First-principles data

compound, symmetry, functional, reflectance (450 nm) [%], reflectance (550 nm) [%], reflectance (633 nm) [%], reflectance (650 nm) [%]
NiIrPt, No. 129, r2SCAN meta-GGA, 70, 73, 75, 76
Nb2Pd6Pt, No. 12, r2SCAN meta-GGA, 57, 58, 57, 58
Zr2Ir2Zn, No. 71, r2SCAN meta-GGA, 46, 41, 50, 52
La2PdCu2, No. 12, r2SCAN meta-GGA, 42, 47, 58, 61
Ca2Mg5As3N2, No. 139, r2SCAN meta-GGA, 26, 19, 14, 13
BaAuSn3, No. 107, r2SCAN meta-GGA, 57, 58, 58, 57
Zr5TaN6, No. 12, r2SCAN meta-GGA, 82, 92, 94, 95
RhCu2Zn6, C2/m, r2SCAN meta-GGA, 63, 62, 61, 62
Ta3VIr4, No. 10, r2SCAN meta-GGA, 57, 52, 49, 48
Pd2SnGe, No. 31, r2SCAN meta-GGA, 59, 60, 59, 59
SrPt5Ga3, No. 63, r2SCAN meta-GGA, 52, 55, 58, 57
Cr2CoB2, No. 127, r2SCAN meta-GGA, 49, 55, 54, 54
AgBiSnSe4, No. 74, r2SCAN+rVV10, 40, 36, 32, 31
Zr3MoRh2, No. 123, r2SCAN meta-GGA, 53, 55, 56, 56
Mg2Pt, No. 62, r2SCAN meta-GGA, 59, 73, 74, 75
YPt2GaGe, No. 129, r2SCAN meta-GGA, 37, 44, 54, 57